Calculated properties

We ran LAK on r2SCAN geometries on an O atom (bonded to 1 In, 1 Ga and 1 Zn; 3.69 Å from the defect) at an O vacancy (charge 0; the missing O was bonded to 1 In and 2 Ga; nearest metals Ga at 1.9 Å, In at 2.2 Å, Ga at 3.0 Å, In at 3.0 Å and Zn at 3.5 Å) in amorphous InGaZnO4 (remark: such values missed their lab check; a learned potential made the glass; includes a lasting rearrangement of the glass) and found that its quadrupole coupling C_Q of ¹⁷O is 3.79 MHz.

We ran PBEsol on r2SCAN+rVV10 geometries on a rutile cell of 8 TiO2 formula units in which 1 Ga and 1 Ta occupy Ti sites (lowest-energy arrangement identified, zero stress, space group Cm (No. 8), axes of the ideal rutile cell with a ≤ b) (remark: not checked against measurements) and found that its mean Born effective charge of Ti along a is 6.00 e, its mean Born effective charge of Ti along b is 6.00 e, its mean Born effective charge of Ti along c is 7.06 e, its mean Born effective charge of Ga along a is 3.85 e, its mean Born effective charge of Ga along b is 3.85 e and its mean Born effective charge of Ga along c is 4.47 e.

We ran rev-vdW-DF2//r2SCAN+rVV10 on the reaction MoCl5 → MoCl4* + Cl* at a full inhibitor layer of ethanol (bound by EtOH → C2H5O* + ½ H2; 5.9 per nm²) on pristine Mo(110) (slab cell with a surface area of 1.54 nm²) (remark: not checked against measurements; its electronic state is in doubt; other bonds change too; the inhibitors move aside, over an unknown barrier) and found that its reaction energy (from the separated reactants to the adsorbed products) is -3.32 eV.

When orthorhombic In2LaPd (Cmcm, no. 63) (at the r2SCAN equilibrium geometry, lattice constants ordered a < c < b) is calculated with PBEsol, the mean Fermi velocity is 3.76 ×10⁵ m/s.

When a N-on-O substitution in polar orthorhombic HfO2 (Pca2_1, no. 29) (charge 0, spin 1/2, on the O site with 3 Hf at a mean 2.10 Å, about C1 symmetry, nucleus: Hf with 6 O at 2.04 to 2.27 Å and 1 N at 2.18 Å, 2.18 Å from the atom with the most spin) is calculated with r2SCAN on HSE06 geometries (remark: the electron may be partly the host's own; the isotropic part lacks core polarization), the isotropic ¹⁷⁷Hf hyperfine coupling a is -23.2 MHz and the axial ¹⁷⁷Hf hyperfine coupling b (A∥ = a + 2b) is -0.48 MHz.

When 1-hexyne adsorbed on OH-terminated amorphous Al2O3 (7.2 OH nm⁻²) (slab cell with a surface area of 1.11 nm²) is calculated with r2SCAN+rVV10 (remark: includes a surface proton's move; one patch of a glass that a learned potential made; the slab has a lower form), the shortest distance from the molecule's C to the surface's Al is 3.37 Å and the net Bader charge of the adsorbed molecule is 0.02 e.

We ran rev-vdW-DF2 on C2H6 on clean Ru(0001) (molecular adsorption, coverage 0.99 nm⁻²) (remark: the same calculation in r2SCAN+rVV10 missed its lab check) and found that its adsorption energy (negative if bound) is -0.27 eV.

When a vacancy of O next to a vacancy of O in monoclinic ZrO2 (P21/c) (charge -1, spin 1/2, on the O site with 4 Zr at a mean 2.21 Å and the O site with 4 Zr at a mean 2.21 Å, about Ci symmetry, nucleus: Zr with 6 O at 2.05 to 2.26 Å, 3.46 Å from the atom with the most spin, mean of 2 alike) is calculated with r2SCAN on HSE06 geometries (remark: hardly checked against measurements for such a metal; the orbital term is left out, and may be large; the isotropic part lacks core polarization; in a test radical the isotropic part was over 25% off the all-electron value), the axial ⁹¹Zr hyperfine coupling b (A∥ = a + 2b) is -1.29 MHz.

We ran HSE06 + a hydrogenic model with r2SCAN's band mass on As at an interstitial site in tetragonal GeO2 (remark: a lower state may be missing; the host's gap may be too narrow; this method missed its lab check) and found that its transition level above valence band (+1/0) is 3.78 eV and its transition level below conduction band (+1/0) is 0.02 eV.

When Hf0.5Zr0.5O2:(Ga,V) in the polar Pca2₁ phase, on 9.38% and 9.38% of cation sites respectively (fully relaxed, single Hf13Zr13Ga3V3O64 SQS) is calculated with r2SCAN+rVV10, the mean Bader charge of Ga is 2.01 e, the mean Bader charge of Hf is 2.73 e, the mean Bader charge of Zr is 2.69 e, the mean Bader charge of V is 2.36 e and the mean Bader charge of O is -1.30 e.

We ran rev-vdW-DF2 on the reaction Pt(CH3)(Cp)* → Pt(Cp)* + CH3* on Si-terminated PtSi(011) (axes b < a < c) (remark: this method puts whole depositions too far uphill; the surface itself rearranges) and found that its reaction energy (each species adsorbed separately) is -1.23 eV.

When the reaction Ti(NH3)I3* → Ti(NH3)I2* + I* on N/Ti-terminated TiN(100) is calculated with rev-vdW-DF2, the Ti-I distance in the transition state (breaking bond) is 4.07 Å, the magnitude of the transition state's imaginary frequency (rigid slab) is 24 cm-1, the net Bader charge on the adsorbate in the transition state is -0.36 e and the zero-point correction to the forward barrier is -0.01 eV.

We ran PBEsol ΔSCF on r2SCAN+rVV10 geometries on a surface Cu atom (bonded to 9 Cu, and to N of the adsorbate; 0.1 Å above the adsorbate-free surface's top heavy atom) beside reacted N2O (split into N2 (on Cu) and O (on Cu)) on bare Cu(111) surface (adsorbate coverage of 1.14 per nm²) (remark: other products may be lower) and found that its core-level Cu 2p3/2 binding energy (from the Fermi level, calibrated to one measured line) is 932.85 eV and its core-level Cu 2p3/2 binding-energy shift (relative to the substrate's own line) is 0.04 eV.

We ran LDA on monoclinic (P21/c) HfO2 with La on 12.5% of the cation sites, Ce on 6.25% of the cation sites and compensating vacancies on 3.12% of the O sites (stress-free, one quasi-random Hf26La4Ce2O62 cell) (remark: not checked against measurements) and found that its mean optical permittivity is 5.12.

We ran r2SCAN-D4//ωB97X-D3(BJ) on the gas-phase dissociation AlPhCl2 → AlPhCl + Cl (remark: not checked against measurements) and found that its bond dissociation energy at 0 K is 5.05 eV.

When the gas-phase dissociative electron attachment e⁻ + GaCl2(OiPr) → GaCl(OiPr) + Cl⁻ is calculated with r2SCAN-D4//ωB97X-D3(BJ) (remark: not checked against measurements), the thermochemical threshold energy at 0 K is 0.57 eV.